rutile hafnium oxide (space group P42/mnm), N dopant on an O site (N_O), 25% N-doped
functional: DFT (PBEsol)
total magnetization of the cell: 1 Bohr magnetons

bütschliite K2CaC2O6, Sr dopant on a K site (Sr_K), 25% Sr-doped
functional: mBJ
total magnetization of the cell: 1 Bohr magnetons
largest single-site spin moment (m_max): 0.210 Bohr magnetons

InGaPSb (space group R3m), neutral Ga monovacancy (V_Ga), -0.75% biaxial strain in the (0001) plane of the ordered structure, 28-atom supercell
functional: revTPSS
remark: doubtful
total magnetization of the cell: 0.000 Bohr magnetons
largest single-site spin moment (m_max): 0.000 Bohr magnetons

cubic perovskite strontium metasilicate, Sb dopant on a Si site (Sb_Si), 1/8 substitution
functional: DFT (PBEsol)
remark: doubtful
total magnetization of the cell: 0.480 Bohr magnetons
largest single-site spin moment (m_max): 0.153 Bohr magnetons

gallium(II) sulfide, Sb dopant on a S site (Sb_S) in a sheet, 1/18 substitution
functional: DFT (LDA)
remark: doubtful
total magnetization of the cell: 0.000 Bohr magnetons
largest single-site spin moment (m_max): 0.000 Bohr magnetons

Sn3Ge2SiN8 (space group C2/m), In dopant on a Sn site (In_Sn) (6-fold site), 1/6 substitution
functional: DFT (PBEsol)
remark: doubtful
total magnetization of the cell: 0.120 Bohr magnetons
largest single-site spin moment (m_max): 0.018 Bohr magnetons

MgGe2O5 (space group Pc), N dopant on an O site (N_O) (site 2 of 10), 1/20 substitution
functional: PBE+D3
total magnetization of the cell: 1 Bohr magnetons
largest single-site spin moment (m_max): 0.808 Bohr magnetons

α-Si3N4 (space group P31c), C substituting for N (site 3 of 4), 1 in 16
functional: DFT (PBE)
total magnetization of the cell: 1 Bohr magnetons
largest single-site spin moment (m_max): 0.376 Bohr magnetons